Calculated properties

Hg5As2I4 in P21 / r2SCAN+rVV10 / theoretical direct band gap: 1.01 eV
cesium tin fluoride in #161 / r2SCAN / theoretical band gap E_g: 4.20 eV
KYPt2As2 in #194 / PBEsol / V/N: 22.8 Å3/atom
SiTeS in #9 / HSE06 / theoretical direct band gap: 2.84 eV
Li2SO4·H2O in #1 / r2SCAN / theoretical band gap E_g: 6.40 eV
NaIn2AlTe4 in #23 / r2SCAN+rVV10 / V/N: 30.4 Å3/atom
HfTiO4 in P21/c, temperature: 300 / r2SCAN / LTC in the direction of easiest heat flow at 300 K from the phonon Boltzmann equation at the r2SCAN level: 5.29 W/m-K / isotropic average of the lattice thermal conductivity tensor at 300 K without isotopic disorder (phonon Boltzmann equation, r2SCAN meta-GGA): 4.68 W/m-K / r2SCAN BTE 4ph share of heat-carrying phonon scattering at T = 300 K: 3 % / thermal-conductivity-weighted median phonon mean free path at 300 K from r2SCAN BTE calculations: 33.6 nm
Y3CuO6 in P-1 / r2SCAN+rVV10 / calculated density: 5.56 g cm⁻³ / energy above the convex hull of competing phases: 18 meV/atom / atomization energy per atom: 6.55 eV atom⁻¹
ThZnSi in P63/mmc / r2SCAN+rVV10 / formation energy from the elements: -0.69 eV atom⁻¹
LaCu2Al2 in #139 / r2SCAN / formation energy from the elements: -0.42 eV atom⁻¹
Zn2SeCl2 in #115 / r2SCAN+rVV10 / formation energy from the elements: -1.17 eV atom⁻¹
AlTiO3I in #148 / an independent-particle absorption spectrum (r2SCAN, shifted to G0W0's gap) / theoretical absorption onset relative to the band gap: 0.11 eV
LiAl(CN2)2 in #60 / r2SCAN+D4 (remark: without LO-TO splitting) / highest-frequency Γ mode without LO–TO splitting: 2327 cm⁻¹
NbCr2Al in #131 / PBEsol / V/N: 13.6 Å3/atom
SrSnS3 in #62 / r2SCAN+rVV10 / formation energy from the elements: -1.34 eV atom⁻¹
clinopyroxene magnesium metagermanate in #15 / r2SCAN, averaged at 300 K / ⟨m_h*⟩: 2.19 m_0
NaH2S(SeH) in Cc / rev-vdW-DF2 / formation energy from the elements: -0.34 eV atom⁻¹
PdAsP in #5 / r2SCAN+rVV10 / calculated density: 6.50 g cm⁻³ / energy above the convex hull of competing phases: 29 meV/atom / atomization energy per atom: 4.08 eV atom⁻¹
ScAlF6 in P312 / r2SCAN / formation energy from the elements: -4.04 eV atom⁻¹
2H-NbSe2 in P63/mmc / r2SCAN+rVV10 (remark: the magnetic order is undecided) / largest site-resolved magnetic moment: 0.52 Bohr magnetons / saturation magnetisation μ_0M_s: 0.15 T / Fermi-level spin polarization magnitude: 62 % / ferromagnetic stabilization energy relative to the lowest competing magnetic order: 3.3 meV per magnetic atom
Mn2PbAs2 in #164 / r2SCAN+rVV10 / m_h* along the heaviest direction: 6.86 m_0 / vertical energy spacing from the valence band edge to the next band below: 0.00 eV / minimum energy separation to the next conduction band for states near the CBM: 0.55 eV / closest approach in energy of the top valence band to the next lower band around the VBM: 0.00 eV
YCuAsI in P-3m1 / r2SCAN / V/N: 26.1 Å3/atom
NaBa2As in R-3m / HSE06 / formation energy from the elements: -0.76 eV atom⁻¹
TaSeS in #6 / r2SCAN / V/N: 22.0 Å3/atom